Calculated properties

| Formula | Symmetry | System | Theory | Remark | Result |
|---|---|---|---|---|---|
| reaction Al(CH3CH(CH2)CH3)(dmap)* → Al(CH3CH(CH2)CH3)* + dmap* on Al-terminated Ni2Al3(10-11) | - | dmap: 1-dimethylamino-2-propoxide | r2SCAN+rVV10//rev-vdW-DF2 | the same calculation in rev-vdW-DF2 missed its lab check; DFT didn't follow the whole path | forward barrier Ea,fwd, referenced to the adsorbed reactant 0.88 eV |
| IrO₂ (iridium oxide) | P4₂/mnm, #136 | C in an interstitial position (Cᵢ), metastable kick-out configuration, C on an O site with that O pushed out, coordinated by 1 O, O relaxed off-lattice, 0.46 Å from nearest ideal O site | r2SCAN+rVV10 on rescaled r2SCAN geometries | not checked against measurements | ΔE vs. r2SCAN ground-state site (C coordinated by 1 O, off-site host O), excl. ZPE 0.12 eV |
| H-covered Si(110) (one H on each first-layer Si) after incorporating 2.4 HCl units per nm² of surface | - | recoil ejection of Cl from the surface, outward normal impulse on the chlorine atom, bound to 1 surface silicon atom and recessed 1.01 Å from the highest atom, 1.25 nm² simulation cell at 0 K | r2SCAN molecular dynamics | not checked against measurements | estimated outward translational energy of the desorbed Cl atom after a recoil of 9.322 eV 0.79 eV; estimated outward translational energy of the desorbed Cl atom after a recoil of 9.848 eV 2.14 eV; estimated outward translational energy of the desorbed Cl atom after a recoil of 10.99 eV 3.92 eV; estimated outward translational energy of the desorbed Cl atom after a recoil of 13.68 eV 7.10 eV |
| gaseous SiF3(SMe) | - | name: trifluoro(methanethiolato)silane | G0W0@ωB97X-D3(BJ)//ωB97X-D3(BJ) | - | ionization energy of occupied level 7, counted from the highest, degenerate levels grouped 16.9 eV; ionization energy of occupied level 8, counted from the highest, degenerate levels grouped 17.5 eV; ionization energy of occupied level 9, counted from the highest, degenerate levels grouped 18.4 eV; ionization energy of occupied level 10, counted from the highest, degenerate levels grouped 20.0 eV |